Calculated properties

Within HSE06 on r2SCAN geometries, an H atom (nearest O at 0.973 and 2.36 Å; its O has Ga at 2.07 Å (which has 5 O), Zn at 2.15 Å (4 O), In at 2.32 Å (5 O)) at interstitial H (charge 0; as a hydroxyl; nearest metals Ga at 2.4 Å, Zn at 2.6 Å, In at 2.7 Å, Ga at 3.2 Å and Zn at 3.2 Å) in InGaZnO₄ in a low-density amorphous state at 4.75 g/cm³ (remark: a learned potential made the glass; it may ionize in a larger cell) is found to have a net s spin on the atom (in its PAW sphere) of 0.000 electrons.